Within rev-vdW-DF2//r²SCAN+rVV10, the reaction Ru(dmbd)(CO)3 → C9H9O3Ru* + H* (dissociative adsorption; dmbd = 2,3-dimethylbutadiene) on Pt(111), with a quarter layer of O in fcc hollows (2×2) (1.07 nm² slab cell) (remark: not checked against measurements) is found to have a binding energy before reaction (negative if bound) of -1.23 eV.
Within scalar-relativistic LDA, an isolated Ar⁰–V⁰ atom pair (ΔE = E_pair − ΣE_atom, lowest electronic state identified) (remark: not checked against measurements) is found to have a V(r = 0.2 Å) of 7969.8 eV, a V(r = 0.25 Å) of 5080.9 eV, a V(r = 0.3 Å) of 3336.8 eV, a V(r = 0.35 Å) of 2280.1 eV, a V(r = 0.4 Å) of 1606.3 eV and a V(r = 0.45 Å) of 1160.1 eV.
GeHfTe [P4/nmm] (geometry optimized at the r²SCAN level) was studied in PBEsol + Boltzmann transport with a constant mean free path (remark: the same calculation in r2SCAN missed its lab check; so anisotropic that a polycrystal's value can lie far from the mean), where its normal Hall coefficient at 295 K (low field along a, negative for n-type conduction) equals -14.4 ×10⁻¹⁰ m³/C, its low-field ordinary Hall coeff. (295 K, B ∥ c, n-type negative) equals 1.09 ×10⁻¹⁰ m³/C and its orientationally averaged weak-field ordinary Hall coefficient at 295 K equals -9.21 ×10⁻¹⁰ m³/C.
Within DD-PBE0, O-site vacancy in 5:1 Ga:Zn amorphous oxide (cation atomic ratio) (EF − E_CBM = 0, Δμ = 0 with respect to ½O₂) (remark: a learned potential made the glass; not checked against measurements) is found to have a standard deviation among samples of the formation energy at the energetically most favorable site, charge +2 of 0.26 eV and a standard deviation among samples of the formation energy at the energetically most favorable site, charge 0 of 0.18 eV.
Dissolved Ru in NNb₂ [P3̄1m] (chemical potentials bounded by the elemental phases or spontaneous vacancy formation, competing compounds not considered) was studied in RPBE on r²SCAN geometries (remark: not checked against measurements; a lower, disordered structure isn't counted; this route is in doubt), where its equilibrium activation energy for diffusion by the interstitial mechanism, relative to its most stable site (Nb-rich limit) equals 4.23 eV and its equilibrium activation energy for diffusion by the interstitial mechanism, relative to its most stable site (N-rich limit) equals 5.45 eV.
The Mo interstitial (Moᵢ) in diamond cubic Si (charge +1, spin 1/2, about C3v symmetry, nucleus: Si with 4 Si at 2.35 to 2.46 Å and 1 Mo at 2.72 Å, 2.72 Å from the atom with the most spin, mean of 3 alike) was studied in HSE (remark: sensitive to the k-mesh; the isotropic part lacks core polarization), where its eigenvalue of A(²⁹Si) closest to zero equals 0.30 MHz, its median-magnitude eigenvalue of A(²⁹Si) equals -0.38 MHz and its largest-magnitude principal component of A(²⁹Si) equals -29.8 MHz.
solid Os2(C5HF6N2)2(CO)6 (C5HF6N2 has SMILES FC(F)(F)c1cc(C(F)(F)F)[n-]n1) (crystalline molecular solid, P4̄21m symmetry, primitive-cell Z = 2) was studied in rev-vdW-DF2, where its ρ equals 2.810 g/cm³, its lattice constant a equals 11.812 Å, its lattice constant c equals 8.087 Å and its Γ-point frequency of the lowest optical branch equals 28 1/cm.
The (3 2 -1) surface of MoSi₂ (C11b structure, unreconstructed, vicinal to (110), second lowest-energy edge termination in PBEsol at midway chemical potentials, whose least coordinated atom is Si with 5 neighbours, with 1 more Si atom per period than the crystal and its terraces would have) was studied in RPBE on rescaled PBEsol geometries (remark: not checked against measurements), where its electron work function equals 4.56 eV.
the gas-phase reaction Ru(C2H5)Cp(CO) + cyclo[NHSiH2NHSiH2] → RuH(cyclo[NSiH2NHSiH2])(C2H5)Cp(CO) (second reactant: a molecular model of a silazane ring of two Si; surface modeled: silicon nitride) was studied in r²SCAN-D4//ωB97X-D3(BJ) (remark: not checked against measurements; a structure keeps a stray imaginary mode), where its enthalpy of the singlet transition state relative to the separated reactants at 298 K equals 54.4 kJ mol⁻¹.
The reaction HfCl4 → HfCl3* + Cl* at a full inhibitor layer of acetic acid (bound by AcOH → C2H3O2* + ½ H2; 7.6 per nm²), less one molecule per cell, on bare Ru(0001) slab (surface cell area 1.57 nm², p = 10 Pa) was studied in transition-state theory on rev-vdW-DF2//r²SCAN+rVV10 (remark: not checked against measurements; the inhibitors move aside, over an unknown barrier; the product can fall back, so it assumes a further step that takes 1 s; with estimated vibrations), where its base-10 logarithm of the per-site net rate in s⁻¹ at 150 °C, assuming no competing reactions equals -1.5, its base-10 logarithm of the per-site net rate in s⁻¹ at 250 °C, assuming no competing reactions equals -1.5 and its base-10 logarithm of the per-site net rate in s⁻¹ at 350 °C, assuming no competing reactions equals -3.0.
The removal of one surface atom as IrBr3(g) on Br/Ir(111) with 15.7 Br atoms nm⁻² adsorbed on the originally clean surface (lateral cell area of 0.76 nm²) was studied in rev-vdW-DF2//r²SCAN+rVV10 (remark: not checked against measurements; a rebuilt layer, which a real surface needn't reach; an upper bound), where its E_rem, lowest value among the sites found, any ligands sourced from the surface equals 3.51 eV.
Within ωB97M-V//ωB97X-D3(BJ), gaseous RuO2Br2 (name: dibromodioxoruthenium) is found to have a proportion of Br 4p character in the vertically ionised molecular orbital of 42 %, a proportion of Ru 4d character in the vertically ionised molecular orbital of 41 %, a proportion of O 2p character in the vertically ionised molecular orbital of 16 % and a root-mean-square radius of the orbital emptied on vertical ionisation of 1.9 Å.
Within HISS, interstitial H near the interface of Hf0.5Zr0.5O2/SiO2 on Si(001) (1.0 Å into the Si from interface 1, the upper (001) face of Si against SiO2, bonded to 2 Si at charge +1, bonded to 1 Si at charge -1, Fermi level at the VBM of Si, against H2 molecules) (remark: one site in one model; not converged with the cell's size; its depth differs with its charge; not checked against measurements) is found to have a ΔEf, charge state -1 of 2.27 eV.
Within r²SCAN+rVV10//rev-vdW-DF2, adsorbed TaBr₅ + adsorbed Al → adsorbed TaBr₄ + adsorbed AlBr on Al-terminated Al₃Ta(110) (remark: the same calculation in rev-vdW-DF2 missed its lab check; the saddle has no imaginary mode on a rigid slab; a lower path, on which other bonds change too, may exist; further bonds break past the saddle) is found to have an activation energy Ea (reference: reactants adsorbed separately) of 0.79 eV.
Within r²SCAN, a Ga atom (bonded to 5 O; to 4 O without the defect; 3.99 Å from the defect) at interstitial H (charge -1; as H on metal; nearest metals In at 1.9 Å, Zn at 1.9 Å, Zn at 2.5 Å, In at 3.2 Å and In at 3.3 Å) in non-crystalline InGaZnO₄ formed by cooling at 3 kelvin per picosecond (remark: such values missed their lab check; a learned potential made the glass; usually not the lowest form at this charge; includes a lasting rearrangement of the glass) is found to have a ⁷¹Ga NMR quadrupolar coupling parameter C_Q of 10.7 MHz and an asymmetry parameter of the nuclear quadrupole interaction of 0.29.
The etch step *MoF2 + *F → MoF3(g) (the Mo is an adatom, and takes F from the terrace) on Mo(110) with 3.6×10¹⁴ cm⁻² F adsorbed on the terrace (lateral cell area of 1.12 nm²) was studied in rev-vdW-DF2//r²SCAN+rVV10 (remark: not checked against measurements; a structure isn't fully relaxed; its electronic state is in doubt), where its barrier for the reverse step, starting from the adsorbed products equals 0.08 eV.
Cu6/Si₀.₅Ge₀.₅(100)-(2×1):H (one H per surface dimer atom) (most stable cluster geometry obtained, surface reaction not included) was studied in HSE06+D3(BJ)//r²SCAN+rVV10 (remark: the same calculation in r2SCAN+rVV10 missed its lab check; a larger cell may hold a lower, longer shape; rests on an intact structure that is metastable against reacting with the surface), where its binding energy per atom relative to free atoms (positive = bound) equals 2.38 eV and its dissociation energy into adsorbed 4-atom and 2-atom clusters equals 0.96 eV.
B on Si's site next to a vacancy of C in 4H-SiC [P63mc] (on the hexagonal site of C and the quasi-cubic site of Si, net spin 0 μB at charge +1 and 1 μB at charge 0, in a metastable form at charge +1) was studied in HSE (remark: from an extrapolated curve; such barriers missed their lab check, and real ones can be far lower), where its electron capture barrier Eb (classical, CCD, initial charge state q = +1) equals 0.37 eV.
Within HSE06 on r²SCAN+rVV10 geometries, layered hexagonal (held flat) AlN with Mg on 4.17% of the cation sites and V on 2.08% of the cation sites (stress-free, one quasi-random Al45Mg2VN48 cell) (remark: not checked against measurements) is found to have a VBM position with the wurtzite VBM as zero, anion-aligned of 1.01 eV and a ΔEc relative to wurtzite (anion-aligned) of -0.17 eV.
Within B3LYP-D4/C-PCM, the third transition state in the aqueous cleavage of the Si-O bond of SiF3-OSi(OH)3 (a cluster model of SiO2) by H2PO4⁻ (3 further explicit waters, etchant at 1 mol/L, associative path; at this point: H transfer) is found to have a length of the Si–O bond to the leaving group of 1.728 Å and an imag. freq. (abs. value) of 552 1/cm.
Within r²SCAN+rVV10, P21/c ZrO₂ co-doped with 3.12% La on the cation sublattice and 1.56% F on the anion sublattice (zero external stress, random alloy modelled by one Zr₃₁LaO₆₃F SQS) (remark: not checked against measurements) is found to have a shortest pseudocubic lattice parameter of 5.156 Å, a second-longest pseudocubic lattice parameter of 5.249 Å and a longest pseudocubic axis of 5.304 Å.
wurtzite ZnO with 8.33% Li and 8.33% In on the cation sublattice (zero stress, one Zn₄₀Li₄In₄O₄₈ SQS supercell, coherent switching path through the planar layered-hexagonal structure) was studied in r²SCAN (remark: not checked against measurements), where its transition-state energy for polarization switching, relative to the initial polar state equals 74.0 meV per formula unit, its total energy change on polarization reversal with the dopant configuration frozen equals 0.4 meV per formula unit and its ferroelectric polarization Ps along c, half of the total reversal 2P_s equals 78.7 μC/cm2.
Within r²SCAN+rVV10//rev-vdW-DF2, solid Hf(C12H26N2O2)(OiPr)2 (C12H26N2O2 has SMILES CN(CCN(C)CC(C)(C)[O-])CC(C)(C)[O-]) (molecular crystal, sp. gr. P1̄, Z(primitive) = 2, assumed isotypic with the Ti analogue) (remark: the same calculation in rev-vdW-DF2 missed its lab check on differences between like compounds) is found to have a sublimation energy at 0 K without ZPE of 130.0 kJ mol⁻¹ and a sublimation enthalpy at 298 K from the static energy with a −2RT correction of 125.0 kJ mol⁻¹.
Within r²SCAN+rVV10, Au_3/TaC(100) (clean surface) (most stable cluster geometry obtained, surface reaction not included) (remark: this method missed its lab check) is found to have an Eb = [n E_adatom/slab − E_cluster/slab − (n − 1) E_slab]/n of 0.18 eV, a ΔE for detaching one adatom to infinite separation on the surface of 0.34 eV, an E_f/atom, referenced to the bulk metal of 0.72 eV and a binding energy per atom relative to free atoms (positive = bound) of 3.10 eV.
An O vacancy holding one H (charge 0; with one electron trapped on metals) in amorphous In-Ga oxide (In:Ga = 1:1) was studied in r²SCAN (remark: not checked against measurements; a learned potential made the glass; such forms are almost never the stable ones; some sites may ionize in a larger cell), where its site-averaged root-mean-square width of the overall ESR hyperfine envelope from In, Ga and H nuclei (5 sites) equals 496.9 mT, its minimum standard deviation of the full EPR spectrum due to In, Ga and H hyperfine coupling among 5 sites equals 98.9 mT, its largest overall EPR linewidth (standard deviation) from In, Ga and H hyperfine interactions across 5 sites equals 784.6 mT and its site-to-site variability (1σ) of the overall EPR envelope width, taken as a standard deviation, from In, Ga and H hyperfine structure (5 sites) equals 286.1 mT.
F(ads) on bare Al(111), atomic adsorption (at an adsorbate coverage of 0.91 per square nanometre) was studied in vdW-DF2 (remark: the same calculation in r2SCAN+rVV10 missed its lab check), where its adsorption energy (negative if bound) equals -5.35 eV and its adsorption energy per half F₂ molecule consumed, free F₂ as reference equals -4.43 eV.
Within PBEsol + Boltzmann transport with electron-phonon scattering, PZr [Fm3̄m] (remark: the same calculation in r2SCAN missed its lab check on Hall coefficients for a constant mean free path) is found to have a weak-field ordinary Hall coefficient at 295 K of -3.12 ×10⁻¹⁰ m³/C and a Hall mobility limited by electron-phonon scattering at T = 295 K of 14 cm2/V·s.
A Ga atom (bonded to 4 O; 2.37 Å from the defect) at interstitial H (charge -1; as a hydroxyl; nearest metals Ga at 2.4 Å, In at 2.6 Å, In at 2.6 Å, In at 2.6 Å and In at 2.9 Å) in amorphous phase of In-Ga-Zn-O with 2:2:1 cation stoichiometry was studied in r²SCAN (remark: not checked against measurements; a learned potential made the glass; it may ionize in a larger cell; metals trap two of the electrons, and in HSE06 such forms are almost never as stable as charge +1; without the cell's charged background, about 0.2 eV higher per unit of positive charge; with the core hole its sign may differ), where its initial-state ΔBE(Ga 1s) vs. the Ga mean in the defect-free film equals -0.41 eV and its initial-state Ga 1s core-level binding energy shift relative to the same atom in the defect-free structure equals 0.12 eV.
TiCl₄ adsorbed on an amorphous HfO₂ surface carrying 6.7 F per nm² (adsorbed as the whole molecule, 0.84 per square nanometre) was studied in RPA+rSE@PBEsol//r²SCAN+rVV10 (remark: not checked against measurements; one small patch, and a learned potential made the glass; the surface is metastable, as it has a lower form; a bond of the surface opens), where its adsorption energy (negative if bound) equals -1.46 eV.
Within r²SCAN, polar orthorhombic (Pca21) HfO2 with Ca on 3.12% of the cation sites and compensating vacancies on 1.56% of the O sites ((001) film at -2% biaxial strain, one quasi-random Hf31CaO63 cell) (remark: not checked against measurements) is found to have a unit-cell dimension a of 5.146 Å, a lattice parameter b of 4.933 Å and a unit-cell edge c of 5.145 Å.
Within DD-RSH-CAM, interstitial C in ZrO2 [P42/nmc] is found to have a nearest-neighbor C-O distance (charge state +4) of 1.35 Å, a nearest-neighbor C-O distance (charge state +2) of 1.27 Å and a nearest-neighbor C-O distance (charge state 0) of 1.42 Å.
Within LAK on r²SCAN geometries, an O atom (bonded to 1 In and 2 Ga; 3.01 Å from the defect) at an O vacancy holding one H (charge -1; as H on metal; the missing O was bonded to 3 In; nearest metals In at 1.4 Å, In at 2.1 Å, In at 2.3 Å, Zn at 2.9 Å and Zn at 3.3 Å) in amorphous phase of In-Ga-Zn-O with 4:2:3 cation stoichiometry (remark: such values missed their lab check; a learned potential made the glass; it may ionize in a larger cell; metals trap two of the electrons, and in HSE06 such forms are almost never as stable as charge +1) is found to have a ¹⁷O C_Q of 5.08 MHz.